Simulation summary

gaseous LaH(vinyl), name: hydrido(vinyl)lanthanum / ωB97M-V//ωB97X-D3(BJ) (remark: not checked against measurements) / EA_ad: 0.66 eV
gaseous VI4, name: vanadium tetraiodide / r2SCAN-D4//ωB97X-D3(BJ) (remark: not checked against measurements) / EA_ad: 3.73 eV
gaseous c-C5HF7, name: 1,3,3,4,4,5,5-heptafluorocyclopentene / PBE0-D3(BJ)//ωB97X-D3(BJ) (remark: this method's mean absolute error is over its lab check's limit) / EA_ad: 0.64 eV
gaseous NC4H8, name: the neutral radical of the pyrrolidino ligand / B2GP-PLYP-D3(BJ)//ωB97X-D3(BJ) / EA_ad: 0.53 eV
gaseous Rh(C2Me2)(CO), name: (2-butyne)(carbonyl)rhodium / ωB97M-V//ωB97X-D3(BJ) (remark: not checked against measurements) / EA_ad: 1.43 eV
gaseous SiMe(OH), name: hydroxo(methyl)silicon / r2SCAN-D4//ωB97X-D3(BJ) (remark: not checked against measurements; more diffuse functions might bind the anion more; the ion is at best metastable) / EA_ad: 0.24 eV / anion vertical detachment energy: 0.32 eV
gaseous TeS2, name: tellurium disulfide / B2GP-PLYP-D3(BJ)//ωB97X-D3(BJ) / EA_ad: 2.55 eV
gaseous Sb(NMe2)3, name: tris(dimethylamido)antimony / r2SCAN-D4//ωB97X-D3(BJ) (remark: not checked against measurements; the ion is at best metastable) / EA_ad: -0.05 eV / anion vertical detachment energy: 0.75 eV